Computed values

diffusion Monte Carlo on cohesion (with LDA's fixed nodes) run on BaSb2O6 (P-31m) finished: atomisation energy per atom calculated with diffusion QMC = 4.89 eV per atom
diffusion Monte Carlo on cohesion (with LDA's fixed nodes) run on SrCd2Te2O7 (C2) finished: atomisation energy per atom calculated with diffusion QMC = 3.74 eV per atom